Calculated properties

1. TaMoN (P4/nmm), vanadium substitutional on Ta, on 1 of 8 sublattice sites: r²SCAN length of lattice vector a 3.064 Å, lattice parameter c 7.790 Å, average distance from the dopant site to its 5 nearest neighbors 2.187 Å, relative change in volume per atom -1.150 %
2. InNbO4 (C2/m), Pb substituting for In, 1 in 6: r²SCAN length of lattice vector a 13.38 Å, b-axis lattice constant 3.887 Å, lattice parameter c 7.034 Å, average distance from the dopant site to its 6 nearest neighbors 2.327 Å, relative change in volume per atom 1.838 %